Computed values

According to GGA-PBEsol, Au substituting for Zn in Zn2SbNi3O8 in R-3m (1 in 4) (remark: not the ground state) has a D(E) averaged from about 0.4 eV below to about 0.4 eV above E$_{F}$ of 0.328 states/eV per atom, a DOS spin polarization near E$_{F}$ of 75.39 %, a total magnetization of the cell of 9 μ_B and a largest single-site spin moment (m$_{max}$) of 1.212 μ_B. According to r2SCAN meta-GGA, a Zn atom occupying a Ga lattice site ($\mathrm{Zn_{Ga}}$) in Sr$_{2}$Au$_{3}$Ga in Pmm2, no. 25 (1 in 4) has a D(E) averaged from about 0.4 eV below to about 0.4 eV above E$_{F}$ of 0.492 states/eV per atom. According to HISS, the (11-20) surface of Mg4PtSi2 in R-3m (4.4 Å film) has a D(E) averaged from about 0.2 eV below to about 0.2 eV above E$_{F}$ of 0.300 states/eV per atom. According to HISS+SOC, the (101) surface of Sr2SbBr in I41/amd (11.6 Å film) has an electron affinity of 1.5 eV. At the HSE06 hybrid DFT level, CaSn$_{4}$O$_{9}$ in C2, no. 5 shows a theoretical band gap of 3.6 eV. According to HSE06 hybrid DFT, Na4MgSi2Se6 in C2 has a theoretical largest spacing between adjacent energy levels near the Fermi level of 3.774 eV and a theoretical energy gap between occupied and unoccupied states of 3.774 eV. In experiments on it, the band gap is 2.85 eV (monoclinic). At the r2SCAN+rVV10 level, RhPt$_{2}$Ni$_{2}$Al$_{5}$(110) surface in P4/mmm, no. 123 (8.3 Å film) shows a workfunction of 4.9 eV. According to GGA-PBEsol, La substituting for K in KNbO3 in Pm (1 in 6) (remark: doubtful) has an energy of substitution of -3.4 eV. According to r2SCAN meta-GGA, a W atom occupying a Hf lattice site ($\mathrm{W_{Hf}}$) in HfCoSi in Pnma, no. 62 (25% W) has a D(E) averaged from about 0.4 eV below to about 0.4 eV above E$_{F}$ of 0.550 states/eV per atom. At the HSE06 hybrid DFT level, Fe$_{4}$IrAl$_{5}$(110) surface in P4/mmm, no. 123 (4.1 Å film) (remark: doubtful: it includes the strain energy of another functional's geometry) shows a surface energy γ of 1.1 J/m2. According to HLE17, SrAg$_{2}$Te$_{2}$(100) surface in I4/mmm, no. 139 (8.4 Å film) has an electron affinity of 4.0 eV. According to GGA-PBEsol, C14 Laves phase UNi$_{2}$ (remark: doubtful) has a D(E) averaged from about 0.4 eV below to about 0.4 eV above E$_{F}$ of 1.783 states/eV per atom. According to r2SCAN+D3(BJ), N on the S site (N_S) (next to 1 Mo and 2 Nb) in orthorhombic niobium molybdenum rhenium sulfide NbMo2ReS8 in Pmm2, no. 25 (on 1 of 16 sublattice sites) has a unit cell dimension a of 3.217 angstrom, a length of lattice vector b of 11.99 angstrom, a unit-cell parameter c of 5.533 angstrom, an average distance from the dopant site to its 3 nearest neighbors of 1.991 angstrom and a ΔV/V (per-atom volumes) of -0.676 %. According to r2SCAN meta-GGA, ruthenium monoboride in Immm, no. 71 has a ΔH$_{f}$ of -0.4 eV per atom. At the GGA-PBEsol level, a neutral Au monovacancy ($\mathrm{V_{Au}}$) in Nb$_{5}$Au$_{2}$ in I4/mmm, no. 139 (35-atom cell, Nb-rich) shows a formation energy of 1.3 eV. According to GGA-PBEsol, Zr$_{5}$In in Cmmm, no. 65 has a D(E) averaged from about 0.2 eV below to about 0.2 eV above E$_{F}$ of 1.132 states/eV per atom. At the MEAM (force field) level, Pt$_{3}$Cu$_{4}$(101) surface in I4/mmm, no. 139 (8.2 Å film) shows a surface energy γ of 1.7 J/m2. According to rigid-ion Morse (force field), the (10-10) surface of BaO in P63/mmc (15.6 Å film) has a surface energy γ of 0.5 J/m2. At the PBEsol+DMFT level, NbGeTe$_{4}$ in Cmc2$_{1}$, no. 36 shows a maximum long-time d-shell magnetic moment in the paramagnetic phase of 0.143 μ_B, a highest instantaneous on-site magnetic moment of the d electrons of 1.744 μ_B and a quasi-particle mass in units of the bare band mass of 1.056. At the r2SCAN+rVV10 level, a sheet of MnAsSe4 shows a D(E) averaged from about 0.4 eV below to about 0.4 eV above E$_{F}$ of 0.286 states/eV per atom, a DOS spin polarization near E$_{F}$ of 5.65 % and a largest single-site spin moment (m$_{max}$) of 3.127 μ_B. At the HSE06 hybrid DFT level, a (110) slab of Hf$_{2}$Au$_{3}$Cu (about 7 Å thick, with Ag for the outermost Au) shows a workfunction of 4.5 eV. According to HISS, Zr$_{3}$IrGa$_{5}$(10$\bar{1}$0) surface in P$\bar{6}$2m, no. 189 (23.0 Å film) has a workfunction of 3.7 eV. According to GGA-PBEsol, a neutral Hf monovacancy ($\mathrm{V_{Hf}}$) (site 1 of 3) in a sheet of Hf$_{3}$ZrS$_{2}$Se$_{6}$ (36-atom cell) (remark: doubtful: the cell, or its vacuum, may be too small for this result) has a workfunction of 6.0 eV. According to GGA-PBEsol, Pb substituting for Bi in DyPdBi in F-43m (1 in 8) has a D(E) averaged from about 0.4 eV below to about 0.4 eV above E$_{F}$ of 1.866 states/eV per atom, a DOS spin polarization near E$_{F}$ of -81.01 %, a total magnetization of the cell of 38.92 μ_B and a largest single-site spin moment (m$_{max}$) of 4.755 μ_B.